With HSE06+D3(BJ)//r2SCAN+rVV10, we obtain for one antimony atom adsorbed on the bare (0001) face of β-phase Si₃N₄ (remark: not checked against measurements; the surface is metastable, as it has a lower form) an adsorption energy relative to the free atom (negative = bound) of -3.244 eV. Calculations on the gas-phase dissociation AsH(NEt2)2⁺ → As(NEt2)2⁺ + H with ωB97M-V//ωB97X-D3(BJ) (remark: not checked against measurements) yield an E_diss at 0 K of 1.37 eV. Calculations on NHN(ads) → N₂(ads) + H(ads) on the Ir(100) surface with RPBE//rev-vdW-DF2 yield a forward activation barrier from the adsorbed reactant of 0.98 eV. Calculations on the etch step *OH + *OH → *O + H2O(g) (H2O forming from OH and a neighbouring OH; once the site has reacted with 2 HBr) on bare rutile SnO2(110) (1.29 nm² cell) with transition-state theory on r2SCAN+rVV10 (remark: not checked against measurements; sensitive to the slab's thickness; the initial surface may have a lower form; the products lie above the transition state) yield a decadic logarithm of the rate coefficient in s⁻¹ for passage over the barrier at 25 °C of -24.7, a decadic logarithm of the rate coefficient in s⁻¹ for passage over the barrier at 250 °C of -8.3 and a decadic logarithm of the rate coefficient in s⁻¹ for passage over the barrier at 600 °C of 0.5. Calculations on an O atom (bonded to 1 In and 2 Ga; 2.58 Å from the defect) at interstitial H (charge -1; as H on metal; nearest metals In at 1.8 Å, Zn at 1.9 Å, Ga at 2.3 Å, In at 2.6 Å and In at 3.5 Å) in amorphous In-Ga-Zn-O (In:Ga:Zn = 2:3:1) with DFT (r2SCAN) (remark: not checked against measurements; a learned potential made the glass; usually not the lowest form at this charge; includes a lasting rearrangement of the glass; without the cell's charged background, about 0.2 eV higher per unit of positive charge; with the core hole its sign may differ) yield an O 1s XPS binding energy shift (initial-state approximation) referenced to the mean of all O sites in the defect-free film of 0.22 eV and an O 1s BE shift (initial state only, same atom, defective minus pristine) of 0.44 eV. With rev-vdW-DF2, we obtain for an ordered monolayer of the alkyne C10H18 (R-C≡CH → RCC* + ½ H2, R = octyl) on bare Ni(111) substrate (molecules packed at 3.85 per nm², 1 to a cell) (remark: not checked against measurements; uncertain by about 0.2 μB) a spin moment of the ferromagnetic slab after coating minus that before of -1.3 μB per molecule. Calculations on the gas-phase dissociation NbPhF4⁺ → NbF4⁺ + Ph with ωB97M-V//ωB97X-D3(BJ) (remark: not checked against measurements) yield an E_diss at 0 K of 1.79 eV. With r2SCAN+rVV10, we obtain for sphalerite-type Al₀.₇₅Sc₀.₂₅N with P on 4.17% of the anion positions (zero external stress, random alloy modelled by one Al₃₆Sc₁₂P₂N₄₆ SQS) a volume per cation site of 23.28 Å^3.